In-Zn-O in the amorphous phase (In:Zn at. ratio 1:1), In atom (bonded to 5 O; 3.08 Å from the defect) at interstitial H (charge -1; as a hydroxyl; nearest metals Zn at 2.5 Å, Zn at 2.5 Å, In at 2.6 Å, In at 2.9 Å and In at 3.1 Å) by LAK on r²SCAN geometries (remark: such values missed their lab check, which had only other elements; a learned potential made the glass; it may ionize in a larger cell; metals trap two of the electrons, and in HSE06 such forms are almost never as stable as charge +1; includes a lasting rearrangement of the glass) -> QCC C_Q for In-115 238 MHz
bare Cu(111) surface, one impact of a neutral 5 eV F atom, incidence along the surface normal, lateral distance 0.71 Å to one Cu at the top and 1.90 Å to another Cu at the top, slab temperature 0 K by PBEsol on r²SCAN geometries (remark: not checked against measurements; a longer run might end differently; one trajectory, not a mean) -> ΔE_final of the relaxed F-holding slab and everything that left it, at rest, relative to the untouched slab plus free F -4.09 eV
amorphous InGaZnO4 generated with a cooling rate of 270 K/ps, O atom (bonded to 1 In and 2 Ga; 3.52 Å from the defect) at an O vacancy with one H 3.6 Å away (charge -1; as H on metal; the missing O was bonded to 2 In and 1 Ga; the metals nearest to the vacant site are Zn at 1.5 Å, In at 1.9 Å, Zn at 2.1 Å, Zn at 2.6 Å and Ga at 3.0 Å) by r2SCAN (remark: such values missed their lab check; a learned potential made the glass; metals trap two of the electrons, and in HSE06 such forms are almost never as stable as charge +1; includes a lasting rearrangement of the glass) -> C_Q (e²qQ/h) of ¹⁷O 3.22 MHz, ηQ 0.38
Ga-Zn-O in the amorphous phase (Ga:Zn at. ratio 1:2), Zn atom (bonded to 3 O; to 4 O without the defect; 1.79 Å from the defect) at an O vacancy holding one H (charge -1; as H on metal; the missing O was bonded to 4 Zn; nearest metals Zn at 1.8 Å, Zn at 1.8 Å, Zn at 2.0 Å, Zn at 2.2 Å and Ga at 3.1 Å) by HSE06 on r²SCAN geometries (remark: such values missed their lab check; a learned potential made the glass; it may ionize in a larger cell; metals trap two of the electrons, and in HSE06 such forms are almost never as stable as charge +1) -> ⁶⁷Zn quadrupolar coupling constant C_Q -22.3 MHz
amorphous In-Zn oxide (In:Zn = 1:2), In atom (with a share of the trapped electrons; neighbours O at 2.10, 2.13, 2.17 and 2.18 Å; nearest metal In at 2.91 Å; 2.94 Å from the defect) at interstitial H (charge -1; as a hydroxyl; nearest metals Zn at 2.5 Å, Zn at 2.6 Å, Zn at 2.7 Å, Zn at 2.8 Å and Zn at 2.9 Å) by r2SCAN (remark: not checked against measurements; a learned potential made the glass; it may ionize in a larger cell; metals trap two of the electrons, and in HSE06 such forms are almost never as stable as charge +1; includes a lasting rearrangement of the glass; without the cell's charged background, about 0.2 eV higher per unit of positive charge; with the core hole its sign may differ) -> initial-state contribution to the In 1s binding energy shift from the average over In atoms in the defect-free film 0.09 eV, defect-induced initial-state shift in the In 1s binding energy of the same atom -0.07 eV
ferroelectric orthorhombic hafnium oxide, N-for-O substitution (N_O), charge +3, at a 3-fold site of O, C1 symmetry, local vibrational mode: the 2nd highest of 2, an asymmetric O-N-Hf stretch by r2SCAN (remark: its lab check passed, but had no case like this; may lie within the host's longitudinal optical band) -> Δω_harm (¹⁴N → ¹⁵N at the defect N) -16.5 cm-1, harmonic isotopic shift on replacing ¹⁶O with ¹⁸O at a site 1.46 Å from the defect's N -12.1 cm-1
interstitial Re in amorphous Ta50N32O18, initially placed in the largest voids and relaxed, averaged over sites by r2SCAN (remark: a learned potential made the glass) -> Bader charge of Re at its equilibrium site -0.27 e, Bader volume of Re at rest 19.4 Å^3, magnetic moment of Re at rest (not at a saddle point) 0 μ_B, shortest interatomic distance from Re after relaxation 2.09 Å
In-Zn-O in the amorphous phase (In:Zn at. ratio 2:1), O atom (bonded to 4 In; 3.88 Å from the defect) at an O vacancy holding two H (charge 0; as two H on metals; the missing O was bonded to 3 In and 1 Zn; nearest metals In at 2.0 Å, In at 2.1 Å, In at 2.4 Å, Zn at 2.7 Å and In at 3.3 Å) by r2SCAN (remark: not checked against measurements; a learned potential made the glass; with the core hole its sign may differ) -> initial-state contribution to the O 1s binding energy shift from the average over O atoms in the defect-free film 0.50 eV, defect-induced initial-state shift in the O 1s binding energy of the same atom -0.01 eV